LaYTe4S2 (space group Amm2) was studied in r2SCAN+rVV10, where its magnetic moment equals 0.00 μB per atom.

Ca2LaY5Te8 (space group R-3m) was studied in r2SCAN+rVV10, where its density equals 5.78 g/cm³, its energy above competing phases equals 31 meV/atom, its cohesive energy equals 4.82 eV/atom and its states at Fermi level equals 0.47 per eV per atom.